Simulation summary

We ran ωB97X-D3(BJ) on the gas-phase ligand exchange Rh(EtCp)(cod) + AlCl3 → Rh(cod)Cl + Al(EtCp)Cl2 (cod: 1,5-cyclooctadiene) and found that its Rh-C distance (reacting bond in the first reactant) is 2.21 Å, its Rh-C Mayer bond order (reacting bond in the first reactant) is 1.80, its Hirshfeld charge on the Rh in the first reactant is 0.35 e, its Al-Cl distance (reacting bond in the second reactant) is 2.07 Å, its Al-Cl Mayer bond order (reacting bond in the second reactant) is 1.27 and its Hirshfeld charge on the Al in the second reactant is 0.54 e.
We ran ωB97X-D3(BJ) on the gas-phase protonolysis of CpRh(butadiene) by HBr, giving Rh(CH₂CHCHCH₂)Br and CpH and found that its Rh-C distance (reacting bond in the first reactant) is 2.20 Å, its Rh-C Mayer bond order (reacting bond in the first reactant) is 1.89, its Hirshfeld charge on the Rh in the first reactant is 0.34 e, its H-Br distance (reacting bond in the second reactant) is 1.42 Å and its H-Br Mayer bond order (reacting bond in the second reactant) is 0.99.
When an intermediate of the gas-phase ligand exchange Rh(CH2CHCH2)3 + TiCl4 → Rh(CH2CHCH2)2Cl + Ti(CH2CHCH2)Cl3 (singlet, with both the old and the new bonds) is calculated with ωB97X-D3(BJ), the Rh-C distance (bond that the reaction breaks) is 2.30 Å, the Rh-C Mayer bond order (bond that the reaction breaks) is 0.81, the Ti-Cl distance (bond that the reaction breaks) is 2.38 Å, the Ti-Cl Mayer bond order (bond that the reaction breaks) is 0.68, the Rh-Cl distance (bond that the reaction forms) is 2.49 Å and the Rh-Cl Mayer bond order (bond that the reaction forms) is 0.45.